When Hf<sub>3</sub>SnO<sub>8</sub> (space group Pmm2) (+2% [100] uniaxial strain) is calculated with GGA-PBEsol, the effective mass of electrons is 0.43 m_0.

We ran GGA-PBE on YTaBr2Cl6 (space group P1) (-0.5% uniaxial strain along [001]) and found that its effective mass of electrons is 2.15 m_0.

We ran GLLB-SC on wurtzite GaP (space group P6<sub>3</sub>mc) (biaxially strained by -0.8% in the (10-10) plane) and found that its effective mass of electrons is 0.19 m_0. In experiments on GaP (F-43m), the electron mass is 0.25 m_e (n-type, cyclotron mass, B along [100], pulsed-field cyclotron resonance).

When Na5Sr2As3 (space group I4/mmm) is calculated with GGA-PBE (remark: doubtful: the gap is so narrow that the bands may be inverted), the effective mass of electrons is 0.09 m_0.

We ran AM05 on BaFCl (space group P4/nmm) (-1.5% biaxial strain in the (100) plane) and found that its effective mass of electrons is 0.59 m_0.

We ran GGA-PBEsol on LaAlPAs (space group Pmm2) (remark: doubtful: the gap is so narrow that the bands may be inverted) and found that its effective mass of electrons is 0.56 m_0.

We ran GGA-PBEsol on Al<sub>4</sub>PAs<sub>2</sub>Sb (space group Cm) (remark: doubtful) and found that its effective mass of electrons is 0.33 m_0.

When Mg3Y2P4 (space group P-43m) is calculated with GGA-PBE, the effective mass of electrons is 0.45 m_0.